First-principles data

1. tetragonal sodium hyperoxide (P42/mnm): PBEsol unit cell dimension a 4.073 Å, lattice parameter c 4.648 Å, crystal density 2.368 g cm⁻³, average distance from each atom to its closest neighbor 1.622 Å [measured: NaO2 (Fm-3m): density = 2.21 g/cm³]
2. tetragonal Br2CsFPb (P4/mmm): PBE0 calculated band-gap energy 3.11 eV
3. monoclinic GeO8Si2Zr (C2/m), under 4 GPa: AM05 conduction-band effective mass 1.00 m_0
4. monoclinic Mg3Se8Zn5 (Pm): MACE-MPA-0 (machine-learned potential) enthalpy of formation -0.91 eV/atom
5. Al3InN4 (Pm-3m), -2% uniaxial strain along [110]: LDA mean atomic volume 9.3 A^3/atom
6. trigonal sodium tetrachloroindate (P3m1): LDA mean atomic volume 22.5 A^3/atom
7. cubic C3NTi4 (Pm-3m), cell parameters taken from Hf4C3N: PBEsol near-Fermi-level density of states (DOS, window half-width ≈ 0.2 eV) 0.277 states/eV per atom
8. monoclinic C6Hf2NbTa3 (Cm): PBE mean atomic volume 11.6 A^3/atom